Simulation summary

Sr3As2 in P-3m1; DFT (PBEsol); elastic Debye temperature 211.1 K
A15-type V3Ge, -1.5% [001] uniaxial strain; HSE06 hybrid DFT; lowest optical phonon at the zone centre (negative if imaginary) 111.9 cm⁻¹